r2SCAN gives Zr2CN (P3m1) an E_form of -1.57 eV per atom.